First-principles data

HCOOH on θ-TaN(0001), clean Ta-terminated slab (coverage 1.12 per nm², intact) was studied in r²SCAN+rVV10 (remark: this method missed its lab check; the surface is metastable, as it has a lower form; at best metastable, as a reacted form is lower in r2SCAN+rVV10), where its adsorption energy (negative if bound) equals -2.77 eV. Within r²SCAN + Landauer transport, nickel at a Σ5 coincidence-site-lattice symmetric tilt boundary in fcc Cu, (210) plane and [001] tilt axis (substituting for Cu, 1.17 solute atoms per nm²) (remark: this method missed its lab check on pure metals' clean boundaries; the solute hardly binds there; the solute's site lies off the boundary plane) is found to have a specific resistance added to the clean boundary's of 0.016 fΩ m², a specific resistance of 0.158 fΩ m², a mean electron reflection probability of 15.5 % and a Landauer conductance per area of 0.9781 ×10¹⁵ S/m². Within hybrid DFT (HSE06), the point defect Rh_{La} in A-lanthanum sesquioxide (remark: less sure for a partly filled d or f shell; r2SCAN misplaces the host's 4f levels; a charge may not be stable; an unsure finite-size correction; the carriers may be the host's own; the host's gap may be too narrow) is found to have a transition level above valence band (+6/+5) of 0.29 eV and a transition level below conduction band (+6/+5) of 4.99 eV. Within DFT (r2SCAN), an O atom (bonded to 4 In at 2.12 to 2.27 Å) in amorphous InGaZnO_x (In/Ga/Zn molar ratio 3/1/1) (defect-free, quenched sample 1) (remark: such values missed their lab check; a learned potential made the glass) is found to have a quadrupole coupling C_Q of ¹⁷O of 2.15 MHz and a field-gradient asymmetry η of 0.83. An O atom (bonded to 3 In at 2.03 to 2.12 Å) in amorphous InGaZnO_x (In/Ga/Zn molar ratio 2/1/1) (defect-free, quenched sample 6) was studied in r²SCAN with semicore states (remark: such values missed their lab check; a learned potential made the glass), where its quadrupole coupling C_Q of ¹⁷O equals 4.13 MHz. Within ωB97M-V//PBE0-D3(BJ), the gas-phase reaction Ir(hfac)(cod) → Ir(hfac) + cod (cod: 1,5-cyclooctadiene, hfac: hexafluoroacetylacetonato) (remark: not checked against measurements) is found to have a bond dissociation enthalpy at 298 K of 483.8 kJ/mol, a Gibbs energy of reaction at 298 K and 1 bar of 420 kJ/mol, a Gibbs energy of reaction at 500 K and 1 bar of 375 kJ/mol and a Gibbs energy of reaction at 700 K and 1 bar of 330 kJ/mol. Within r²SCAN on rescaled RPBE geometries, one hydrogen atom captured by a single vacancy in elemental iron (space group Im-3m) (ferromagnetic, H next to 5 Fe) (remark: this functional tends to overestimate metals' moments) is found to have a binding energy of interstitial H to the vacancy (positive if they attract, without zero-point energy) of 0.45 eV and a binding energy of interstitial H to the vacancy (positive if they attract, with zero-point energy from RPBE) of 0.54 eV. Within HSE06 on r²SCAN geometries, an In atom (bonded to 5 O; 2.93 Å from the defect) at interstitial H (charge +1; as a hydroxyl; nearest metals In at 2.7 Å, In at 2.8 Å, In at 2.9 Å, In at 2.9 Å and In at 3.0 Å) in amorphous In-Ga-Zn oxide (In:Ga:Zn = 2:3:1) (remark: such values missed their lab check, which had only other elements; a learned potential made the glass; the sign means little, as η is near 1) is found to have a quadrupole coupling C_Q of ¹¹⁵In of -72 MHz. Within hybrid DFT (HSE06), the point defect As_{i} in 2H-molybdenum(IV) selenide (remark: a lower state may be missing; a further charge may be stable; this method missed its lab check) is found to have a lowest stable charge of -1 e. A Ga atom (bonded to 4 O at 1.82 to 1.87 Å) in amorphous In-Ga-Zn oxide (In:Ga:Zn = 1:2:1) (defect-free, quenched sample 2) was studied in DFT (r2SCAN) (remark: such values missed their lab check; a learned potential made the glass), where its quadrupole coupling C_Q of ⁷¹Ga equals -12.8 MHz and its field-gradient asymmetry η equals 0.78. Within BEEF-vdW on rescaled rev-vdW-DF2 geometries, Ge substituting for one Sc atom at a depth of 4.9 Å in Al/Sc-terminated Al3Sc(111) (remark: the same calculation in rev-vdW-DF2 missed its lab check on pure metals) is found to have a substitution energy (Ge taken from solid Ge, Sc returned to solid Sc) of 3.02 eV. gaseous MoF3(OH)2 was studied in PBE0-D3(BJ), where its shortest Mo-F distance (centre to ligand) equals 1.812 Å, its longest Mo-F distance (centre to ligand) equals 1.901 Å, its Mo-O distance (centre to ligand) equals 1.848 Å, its intrinsic atomic orbital charge on the central Mo equals 2.02 e and its Bader charge on the central Mo equals 2.78 e. Within ωB97M(2)//PBE0-D3(BJ), the gas-phase reaction Si(NMe2)3(OSiMe3) → Si(NMe2)3 + OSiMe3 (remark: not checked against measurements) is found to have a bond dissociation enthalpy at 298 K of 591.0 kJ/mol. wurtzite AlN co-doped with Mg (8.33% of cation sites) and Zr (8.33% of cation sites) ((0001) film at -2% biaxial strain, one quasi-random Al40Mg4Zr4N48 cell) was studied in HSE06 on r²SCAN+rVV10 geometries (remark: this method missed its lab check), where its calculated band gap (counting any defect levels) equals 3.8 eV. Within RPBE//rev-vdW-DF2, HfH* → Hf* + H* on HfN(100) (Hf/N termination) (remark: this method puts whole depositions too far uphill; the program warned about an electronic state) is found to have a reaction energy (each species adsorbed separately) of 0.59 eV. Within r²SCAN ΔSCF on r²SCAN+rVV10 geometries, a Cl atom (bonded to Al; one of 3 alike) of intact adsorbed AlCl3 on Si(100)-(2×1) with the dangling bond of every dimer atom saturated by one H (coverage 0.85 per nm²) (remark: not checked against measurements) is found to have a core-level Cl 2p3/2 binding-energy shift (relative to Cl bonded to Al in gaseous AlCl3) of -2.51 eV, an initial-state part of the Cl 2p3/2 shift (relative to Cl bonded to Al in gaseous AlCl3) of -0.79 eV and a final-state (screening) part of the Cl 2p3/2 shift (relative to Cl bonded to Al in gaseous AlCl3) of -1.72 eV.